First-principles data

With hybrid DFT (HSE06), we obtain for CsScO₂ [P4/nmm, tetragonal] a calculated lowest direct bandgap of 5.183 eV.
With DFT-PBEsol, we obtain for kesterite-type copper zinc germanium selenide a softest optical mode frequency at q = 0 (negative if unstable) of 60.11 cm-1, an orientation-averaged phonon thermal conductivity at 300 K of 7.401 W m-1 K-1, a lattice thermal conductivity perpendicular to the c axis at 300 K of 7.369 W m-1 K-1, a lattice thermal conductivity parallel to c (300 K) of 7.463 W m-1 K-1 and a κl,avg (300 K, no isotope scattering) of 7.509 W m-1 K-1. In experiments on Cu2ZnGeSe4 (phase not stated), the thermal conductivity is 3.21 W/(m K) (300 K).
Calculations on SrRu₂S₄O₂ [C2, monoclinic] with DFT (r2SCAN) yield a mean atomic volume of 18.9 Å3/atom.
Calculations on BaSrMn₂Sn₂Sb₂ [Amm2, orthorhombic] with DFT-PBEsol yield a mixing enthalpy with respect to Cmcm BaMnSnSb and Cmcm SrMnSnSb of 1.509 meV/atom, a Poisson's ratio (Hill) of 0.322, a speed of sound (longitudinal, polycrystalline) of 3.526 km s⁻¹, a transverse wave speed cT in a polycrystalline solid of 1.808 km s⁻¹ and a Debye temperature from elastic constants of 201.8 K.
Calculations on Sr₄PbO₅ [I4, tetragonal] with DFT (r2SCAN) yield a mean atomic volume of 17.3 Å3/atom.
Calculations on Zr3S2Se4 [P3m1] with MACE-MPA-0+D3(BJ) (machine-learned potential) (remark: without LO-TO splitting) yield a maximum zone-center phonon frequency (no LO-TO splitting) of 305 cm-1.
Calculations on MnPd₂PtO₆ [Cmmm, orthorhombic] ((001) biaxial strain, ε∥ = +1.5%, ε⊥ = 0) with TASK yield a calculated VBM–CBM gap of 0.00 eV.
With N12, we obtain for sodium tetraiodoaluminate [I-4, tetragonal] an average high-frequency dielectric constant of 2.505, a zero-frequency electronic refractive index (directional average) of 1.583 and a ne − no of 0.009.